Simulation summary

| Formula | Case | Theory | Result |
|---|---|---|---|
| antipolar orthorhombic (Pbca) ZrO2 with Y on 6.25% of the cation sites and compensating vacancies on 1.56% of the O sites, with the dopants filling adjacent cation planes in turn, normal to the polar phase's c axis | stress-free, Zr30Y2O63 cell | r2SCAN+rVV10 | average Bader charge per Y atom 2.22 e; average Bader charge per Zr atom 2.69 e; average Bader charge per O atom -1.35 e |
| Y/Nb co-doped orthorhombic Pbcn HfO2 with 6.25% Y and 6.25% Nb on the cation sites | zero external stress, random alloy modelled by one Hf28Y2Nb2O64 SQS | r2SCAN+rVV10 | average Bader charge per Y atom 2.26 e; average Bader charge per Hf atom 2.74 e; average Bader charge per Nb atom 2.90 e; average Bader charge per O atom -1.36 e |
| antipolar orthorhombic Hf0.5Zr0.5O2 (Pbca) with 6.25 cat.% Y, 6.25 cat.% Gd and charge-compensating oxygen vacancies (3.12% of O sites) | zero external stress, random alloy modelled by one Hf14Zr14Y2Gd2O62 SQS | r2SCAN+rVV10 | average Bader charge per Y atom 2.25 e; average Bader charge per Hf atom 2.72 e; average Bader charge per Zr atom 2.68 e; average Bader charge per Gd atom 2.20 e; average Bader charge per O atom -1.36 e |
| polar o-HfO2 with 12.5% of the cations replaced by Y and 3.12% of the O sites left vacant as compensation | (111) layer biaxially strained by 0%, one Hf28Y4O62 quasirandom cell, no configurational averaging | r2SCAN+rVV10 | average Bader charge per Y atom 2.25 e; average Bader charge per Hf atom 2.72 e; average Bader charge per O atom -1.37 e |
| polar orthorhombic (Pca21) Hf0.5Zr0.5O2 with Y on 6.25% of the cation sites and compensating vacancies on 1.56% of the O sites | (111) film at -1% biaxial strain, one quasi-random Hf15Zr15Y2O63 cell | r2SCAN+rVV10 | average Bader charge per Y atom 2.23 e; average Bader charge per Hf atom 2.73 e; average Bader charge per Zr atom 2.69 e; average Bader charge per O atom -1.36 e |